Simulation summary

Crystal & Symmetry & Case & Theory & Remark & ⁷³Ge principal hyperfine coupling constant of smallest magnitude [MHz] & Principal HFCC A(⁷³Ge), intermediate in magnitude [MHz] & Largest-magnitude principal value of the ⁷³Ge hyperfine tensor [MHz] \\
\hline
rutile germanium dioxide & - & Y$_\text{Ge}$, charge +1, spin 1, about C2v symmetry, nucleus: Ge with 6 O at 1.79 to 1.94 Å, 1.94 Å from the atom with the most spin, mean of 2 alike & hybrid DFT (HSE06) & the isotropic part lacks core polarization & 3.54 & 3.76 & 4.00 \\
germanium-I & - & Mn$_\text{i}$, at the measured lattice, charge +1, spin 2, about C3v symmetry, nucleus: Ge with 4 Ge at 2.43 to 2.51 Å and 1 Mn at 2.59 Å, 2.59 Å from the atom with the most spin, mean of 3 alike & hybrid DFT (HSE06) & the isotropic part lacks core polarization & 0.50 & 0.81 & 2.16 \\
zinc-blende SiGe & F$\bar{4}$3m, no. 216 & Se$_\text{Si}$, an ordered alloy, charge +1, spin 1/2, about Td symmetry, nucleus: Ge with 4 Si at 2.40 Å, 7.69 Å from the atom with the most spin, mean of 12 alike & hybrid DFT (HSE06) & the isotropic part lacks core polarization & -1.44 & -1.56 & -1.80 \\
diamond (carbon) & - & Ge$_\text{C}$-O$_\text{C}$ pair, charge -1, spin 1/2, about C1 symmetry, nucleus: Ge with 1 O at 1.71 Å and 4 C at 1.81 to 2.24 Å, part of the defect, 2.57 Å from the atom with the most spin & hybrid DFT (HSE06) & the isotropic part lacks core polarization & 5.30 & 6.07 & 6.91 \\